Simulation summary

With rev-vdW-DF2, we obtain for MoO2I2* dissociation to MoO2I* + I* on C/Mo(110) with 8.9 C atoms/nm² (1.12 nm² cell) (remark: the layer has a lower arrangement that the search missed; the surface itself rearranges; the layer rearranges into a higher form than its reference, and a lower one may exist; may include a further rebuilding of the surface) a length of the breaking Mo-I bond in the transition state of 3.68 Å, an absolute value of the transition-state imaginary frequency, frozen slab of 30 1/cm, a Bader charge on the adsorbate in the transition state (net) of -1.87 e and a ZPE correction to the forward barrier of 0.00 eV.